Calculated properties

AlB$_2$ (aluminum diboride) [P6/mmm] was studied in HISS, where its D(E) averaged from about 0.2 eV below to about 0.2 eV above E$_F$ equals 0.102 states/eV per atom.
Within PBEsol, Cr$_3$VB$_2$ [Fmm2] is found to have a D(E) averaged from about 0.2 eV below to about 0.2 eV above E$_F$ of 0.827 states/eV per atom.
Within LDA, Al$_3$Sc$_2$ [P4/m] is found to have a D(E) averaged from about 0.2 eV below to about 0.2 eV above E$_F$ of 0.667 states/eV per atom.
Within PBEsol, Sb$_3$AlAs$_4$ [P3m1] (on the lattice of In3AlAs4) is found to have a D(E) averaged from about 0.2 eV below to about 0.2 eV above E$_F$ of 0.501 states/eV per atom.
Within r2SCAN+SOC, AlCuCa [P4/nmm] (on the lattice of CaPtAl) is found to have a D(E) averaged from about 0.2 eV below to about 0.2 eV above E$_F$ of 0.479 states/eV per atom.
Within HSE12, CaZrPd2 [P4/mmm] (remark: doubtful) is found to have a D(E) averaged from about 0.2 eV below to about 0.2 eV above E$_F$ of 0.440 states/eV per atom and a ⟨v$_F$⟩ of 5.786 10⁵ m/s.
PtW$_2$ [I4/mcm] was studied in N12, where its D(E) averaged from about 0.2 eV below to about 0.2 eV above E$_F$ equals 0.654 states/eV per atom.
Within PBEsol, SnLi$_2$STe$_2$ [P3m1] is found to have a D(E) averaged from about 0.2 eV below to about 0.2 eV above E$_F$ of 0.497 states/eV per atom, a shear modulus (VRH average) of 11.40 GPa, an E$_{Hill}$ of 30.65 GPa, a c$_{11}$ of 44.41 GPa, a c$_{12}$ of 28.98 GPa and a c$_{13}$ of 25.30 GPa.
WTi2TaC4 [R3m] (on the lattice of WTi2VC4) was studied in HSE06, where its D(E) averaged from about 0.2 eV below to about 0.2 eV above E$_F$ equals 0.256 states/eV per atom.
Zr2As [I4/mmm] was studied in PBEsol, where its D(E) averaged from about 0.2 eV below to about 0.2 eV above E$_F$ equals 0.599 states/eV per atom, its shear modulus (VRH average) equals 54.12 GPa, its E$_{Hill}$ equals 143.2 GPa, its c$_{11}$ equals 181.2 GPa, its c$_{12}$ equals 135.4 GPa and its c$_{13}$ equals 80.73 GPa.
V$_3$Ta$_2$Ge [R-3m] was studied in r2SCAN+SOC, where its D(E) averaged from about 0.2 eV below to about 0.2 eV above E$_F$ equals 0.931 states/eV per atom.
Within optB88-vdW, CuBa [Cmcm] is found to have a D(E) averaged from about 0.2 eV below to about 0.2 eV above E$_F$ of 0.749 states/eV per atom and a ⟨v$_F$⟩ of 4.132 10⁵ m/s.